Ga2B2N2SbAs [Cm]; HSE06; density of states within about 0.4 eV of the Fermi energy 0.045 states/eV per atom; mixing energy relative to GaBNSb and GaBNAs in the P3m1 structure 21.41 meV/atom
ZnAgCd₂ [Pm, No. 6]; r2SCAN (remark: without LO-TO splitting); ω_max(Γ) 171 1/cm
Lu2NbBiO8 [C2]; r2SCAN; hole eff. mass (directional harmonic avg.) 2.149 m0
K2Mg3GeP4 [C222]; PET-MAD-S 1.6 (machine-learned potential); E_f -0.65 eV/atom
SnSi₆C [P-42m, No. 111], +1.2% biaxial strain in the (001) plane; SCAN+rVV10; strain energy 3.147 meV/atom; direction-averaged in-plane stress σ_ip (positive for tension) 2.167 GPa
CuGeAsSe [R3m, No. 160]; r2SCAN; E_f -0.20 eV/atom
CuLuBaSe₃ [Cmcm, No. 63]; r2SCAN+D3(BJ); cell volume per atom 24.7 A^3/atom
GeH [P-3m1, No. 164], on the lattice of SiH; MN12-SX; theoretical smallest valence-to-conduction band gap at the same k-point 1.350 eV
InGa2Sb3 [Imm2]; B1WC; theoretical smallest valence-to-conduction band gap at the same k-point 0.450 eV
Ta₅Ti [P2/m, No. 10]; r2SCAN; density of states within about 0.4 eV of the Fermi energy 1.364 states/eV per atom
InCuPdHf [F-43m, No. 216]; LDA; E_f -0.50 eV/atom
V₂TiC₂ [Immm, No. 71]; r2SCAN; cell volume per atom 11.1 A^3/atom